## TlAlPAs [Cm], constrained to the InAlPAs lattice
evGW0@r²SCAN results
theoretical lowest direct band-gap energy E_dir: 1.096 eV